DFT results

With r²SCAN+rVV10, we obtain for melt-quenched amorphous (ZrO2)0.75(Nb2O5)0.25 (remark: a learned potential made the glass) a harmonic heat capacity (500 K) of 0.558 J/(g K) and a harmonic heat capacity (600 K) of 0.577 J/(g K).
With r²SCAN with HSE06's shift, we obtain for melt-quenched amorphous Sb53Te22Se7S18 (at.%) (remark: a learned potential made the glass) a refractive index at 1550 nm of 4.634.
Calculations on melt-quenched amorphous ZnO–In2O3–Ga2O3 (88.3 mol% ZnO, 6.7 mol% In2O3, 5 mol% Ga2O3) with r²SCAN with HSE06's shift (remark: a learned potential made the glass) yield a refractive index at 633 nm of 2.077.
With r²SCAN+rVV10, we obtain for amorphous Nb69Ta18Ti13 oxide (remark: a learned potential made the glass; the cells have voids) a Cahill-Pohl minimum thermal conductivity at 300 K of 0.80 W/(m K), a Cahill-Pohl minimum thermal conductivity at high temperature of 0.87 W/(m K), a longitudinal speed of sound of 4.35 km/s and a transverse speed of sound of 2.44 km/s.